Calculated properties

r2SCAN-D4/SMD//B3LYP-D4 with 12 explicit outer waters predicts that [Bi(C2HO4)(H2O)6]²⁺(aq) ⇌ [Bi(C2O4)(H2O)6]⁺(aq) + H⁺(aq) (ligand, in any protonation state: oxalate) (remark: the same calculation in ωB97M-V/SMD missed its lab check; the method's mean absolute error on like measurements is 2.6 log units) has a pK_a at 25 °C of -4.2.
LC-ωPBE-D3(BJ)/SMD//B3LYP-D4 with no outer waters and a literature proton hydration energy gives the solution-phase equilibrium [MoOF(OH)3(H2O)]⁻ ⇄ [MoOF(OH)4]²⁻ + H⁺ (solvent: water) (remark: the same calculation in ωB97M-V/SMD missed its lab check; the method's mean absolute error on like measurements is 4.1 log units) a pK_a at 25 °C of 17.3.
ωB97M-V/C-PCM//B3LYP-D4 with no outer waters and a literature proton hydration energy gives the aqueous acid–base equilibrium [Sn(C6H4O2)(H2O)2] ⇌ [Sn(C6H4O2)(OH)]⁻ + H⁺ + H2O (ligand, in any protonation state: catecholate) (remark: the same calculation in ωB97M-V/SMD missed its lab check) a pK_a at 25 °C of 4.2.
r2SCAN-D4/SMD//B3LYP-D4 with no outer waters and a literature proton hydration energy predicts that the reaction [Ba(C5H7O2)(H2O)7]⁺ + H2O = [Ba(C5H7O2)(OH)(H2O)7] + H⁺ in water (ligand, in any protonation state: acetylacetonate) (remark: the same calculation in ωB97M-V/SMD missed its lab check; the method's mean absolute error on like measurements is 4.0 log units) has a pK_a at 25 °C of 14.2.
ωB97M-V/SMD//B3LYP-D4 with no outer waters and a literature proton hydration energy gives the aqueous acid–base equilibrium [Sn(C3H2O4)(H2O)2] ⇌ [Sn(C3H2O4)(OH)]⁻ + H⁺ + H2O (ligand, in any protonation state: malonate) (remark: this method missed its lab check; the method's mean absolute error on like measurements is 4.1 log units) a pK_a at 25 °C of 1.3 and a standard free energy of reaction (ΔG°_r, 25 °C) of 7.6 kJ/mol.
ωB97M-V/C-PCM//B3LYP-D4 with no outer waters and a literature proton hydration energy predicts that the formation of neutral [Ce(H3SiO4)2(OH)(H2O)4] plus H2O and H⁺ from the [Ce(H3SiO4)2(H2O)6]⁺ cation in water (ligand, in any protonation state: silicate) (remark: the same calculation in ωB97M-V/SMD missed its lab check) has a pK_a at 25 °C of 10.8.
PBE0-D3(BJ)/SMD//B3LYP-D4 with 12 explicit outer waters gives the aqueous equilibrium [La(C2H6O7P2)(H2O)6]⁺ ⇌ [La(C2H5O7P2)(H2O)5] + H2O + H⁺ (ligand, in any protonation state: 1-hydroxyethane-1,1-diphosphonate) (remark: the same calculation in ωB97M-V/SMD missed its lab check; the method's mean absolute error on like measurements is 2.2 log units) a pK_a at 25 °C of 5.4.
DLPNO-CCSD(T)/CBS//B3LYP-D4 plus ωB97M-V/SMD solvation with no outer waters and a literature proton hydration energy predicts that the aqueous equilibrium [Au(C2H3N3)(H2O)]⁺ ⇌ [Au(C2H3N3)(OH)] + H⁺ (ligand, in any protonation state: 1,2,4-triazole) (remark: the same calculation in ωB97M-V/SMD missed its lab check; the method's mean absolute error on like measurements is 4.4 log units) has a pK_a at 25 °C of 4.0.
ωB97M-V/C-PCM//B3LYP-D4 with no outer waters and a literature proton hydration energy gives the aqueous-phase deprotonation [Cd(C2H8N2)(H2O)4]²⁺ → [Cd(C2H8N2)(OH)(H2O)2]⁺ + H⁺ + H2O (ligand, in any protonation state: ethylenediamine) (remark: the same calculation in ωB97M-V/SMD missed its lab check) a pK_a at 25 °C of 9.4.
ωB97M-V/SMD//B3LYP-D4 with 12 explicit outer waters predicts that the solution-phase equilibrium [Au(C2O4)(H2O)]⁻ ⇄ [Au(C2O4)(OH)]²⁻ + H⁺ (solvent: water) (ligand, in any protonation state: oxalate) (remark: this method missed its lab check; the method's mean absolute error on like measurements is 1.6 log units) has a pK_a at 25 °C of 8.0 and a standard free energy of reaction (ΔG°_r, 25 °C) of 45.8 kJ/mol.
r2SCAN-D4/SMD//B3LYP-D4 with no outer waters and a literature proton hydration energy predicts that the dissociation equilibrium [Bi(C6H5O2)(H2O)6]²⁺ ⇄ H⁺ + [Bi(C6H4O2)(H2O)3]⁺ + 3 H2O in aqueous medium (ligand, in any protonation state: catecholate) (remark: the same calculation in ωB97M-V/SMD missed its lab check; the method's mean absolute error on like measurements is 4.0 log units) has a pK_a at 25 °C of -7.4.
PBE0-D3(BJ)/SMD//B3LYP-D4 with 12 explicit outer waters gives [Pt(C3H4N2)(H2O)3]²⁺(aq) ⇌ [Pt(C3H4N2)(OH)(H2O)2]⁺(aq) + H⁺(aq) (ligand, in any protonation state: imidazole) (remark: the same calculation in ωB97M-V/SMD missed its lab check; the method's mean absolute error on like measurements is 2.2 log units) a pK_a at 25 °C of -0.4.
r2SCAN-D4/SMD//B3LYP-D4 with no outer waters and a literature proton hydration energy predicts that the aqueous deprotonation reaction [Pt(C5H7O2)(H2O)2]⁺ → [Pt(C5H7O2)(OH)(H2O)] + H⁺ (ligand, in any protonation state: acetylacetonate) (remark: the same calculation in ωB97M-V/SMD missed its lab check; the method's mean absolute error on like measurements is 4.0 log units; a structure keeps a stray imaginary mode) has a pK_a at 25 °C of 3.2.
r2SCAN-D4/SMD//B3LYP-D4 with no outer waters and a literature proton hydration energy predicts that [Cu(CH2N5)2(H2O)3] = [Cu(CH2N5)2(OH)(H2O)2]⁻ + H⁺ in aqueous solution (ligand, in any protonation state: 5-aminotetrazolate) (remark: the same calculation in ωB97M-V/SMD missed its lab check; the method's mean absolute error on like measurements is 4.0 log units) has a pK_a at 25 °C of 6.8.
ωB97M-V/SMD//B3LYP-D4 with 12 explicit outer waters gives the reaction [Bi(C2O4)(H2O)6]⁺ ⇌ [Bi(C2O4)(OH)(H2O)3] + 2 H2O + H⁺ in aqueous solution (ligand, in any protonation state: oxalate) (remark: this method missed its lab check; the method's mean absolute error on like measurements is 1.6 log units) a pK_a at 25 °C of 6.3 and a standard free energy of reaction (ΔG°_r, 25 °C) of 35.7 kJ/mol.
ωB97M-V/C-PCM//B3LYP-D4 with no outer waters and a literature proton hydration energy predicts that the deprotonation of aqueous [Ru(C2H3N3)2(H2O)4]³⁺ to give [Ru(C2H3N3)2(OH)(H2O)3]²⁺ and H⁺ (ligand, in any protonation state: 1,2,4-triazole) (remark: the same calculation in ωB97M-V/SMD missed its lab check) has a pK_a at 25 °C of -10.4.
ωB97M-V/C-PCM//B3LYP-D4 with no outer waters and a literature proton hydration energy predicts that the aqueous equilibrium [Cr(C2H3O2)(H2O)5]²⁺ ⇌ [Cr(C2H3O2)(OH)(H2O)4]⁺ + H⁺ (ligand, in any protonation state: acetate) (remark: the same calculation in ωB97M-V/SMD missed its lab check) has a pK_a at 25 °C of -6.6.
PBE0-D3(BJ)/SMD//B3LYP-D4 with 12 explicit outer waters predicts that the formation of neutral [La(HO2)2(OH)(H2O)3] plus H2O and H⁺ from the [La(HO2)2(H2O)5]⁺ cation in water (ligand, in any protonation state: peroxide) (remark: the same calculation in ωB97M-V/SMD missed its lab check; the method's mean absolute error on like measurements is 2.2 log units) has a pK_a at 25 °C of 9.3.
ωB97M-V/SMD//B3LYP-D4 with 12 explicit outer waters gives the aqueous acid–base equilibrium [Ba(C2H6O7P2)(H2O)7] ⇌ [Ba(C2H5O7P2)(H2O)6]⁻ + H⁺ + H2O (ligand, in any protonation state: 1-hydroxyethane-1,1-diphosphonate) (remark: this method missed its lab check; the method's mean absolute error on like measurements is 1.6 log units) a pK_a at 25 °C of 10.7 and a standard free energy of reaction (ΔG°_r, 25 °C) of 61.2 kJ/mol.
ωB97M-V/SMD//B3LYP-D4 with 12 explicit outer waters gives the aqueous equilibrium [Sr(C2O4)(H2O)6] ⇌ [Sr(C2O4)(OH)(H2O)5]⁻ + H⁺ (ligand, in any protonation state: oxalate) (remark: this method missed its lab check; the method's mean absolute error on like measurements is 1.6 log units) a pK_a at 25 °C of 11.6 and a standard free energy of reaction (ΔG°_r, 25 °C) of 66.2 kJ/mol.
r2SCAN-D4/SMD//B3LYP-D4 with no outer waters and a literature proton hydration energy predicts that the aqueous equilibrium [Hf(C6H4O2)(H2O)6]²⁺ ⇌ [Hf(C6H4O2)(OH)(H2O)4]⁺ + H2O + H⁺ (ligand, in any protonation state: catecholate) (remark: the same calculation in ωB97M-V/SMD missed its lab check; the method's mean absolute error on like measurements is 4.0 log units) has a pK_a at 25 °C of -2.8.
ωB97M-V/SMD//B3LYP-D4 with no outer waters and a literature proton hydration energy predicts that [Au(CH3N5)(OH)(H2O)2]²⁺(aq) ⇌ [Au(CH3N5)(OH)2(H2O)]⁺(aq) + H⁺(aq) (ligand, in any protonation state: 5-aminotetrazolate) (remark: this method missed its lab check; the method's mean absolute error on like measurements is 4.1 log units) has a pK_a at 25 °C of -9.6 and a standard free energy of reaction (ΔG°_r, 25 °C) of -54.9 kJ/mol.
ωB97M-V/SMD//B3LYP-D4 with no outer waters and a literature proton hydration energy gives [Pd(C3H2O4)(H2O)2] = [Pd(C3H2O4)(OH)(H2O)]⁻ + H⁺ in aqueous solution (ligand, in any protonation state: malonate) (remark: this method missed its lab check; the method's mean absolute error on like measurements is 4.1 log units) a pK_a at 25 °C of 4.2 and a standard free energy of reaction (ΔG°_r, 25 °C) of 24.1 kJ/mol.